First-principles data

Task: estimate the DD-PBE0 on HSE06 geometries result for Fe_In in bixbyite In2O3 (Ia-3, No. 206) (charge +1, spin 2, on the In site with 6 O at a mean 2.19 Å, about C2 symmetry, nucleus: In with 6 O at 2.17 to 2.21 Å, 3.36 Å from the atom with the most spin, mean of 2 alike).
Answer: indium-115 quadrupole coupling constant eQV_zz/h 167 MHz and net unpaired spin inside the atomic Voronoi polyhedron 0.003 electrons

Task: estimate the HSE06 result for the (F_i + F_i) complex in InGaZnO4 (indium gallium zinc oxide) (P2/m, No. 10) (Ga and Zn ordered in rows, charge -1, spin 1/2, about Cs symmetry, nucleus: In with 6 O at 2.14 to 2.24 Å, 3.12 Å from the atom with the most spin) (remark: this charge is never the stable one; the sign means little, as η is near 1).
Answer: indium-115 quadrupole coupling constant eQV_zz/h 170 MHz and η 0.95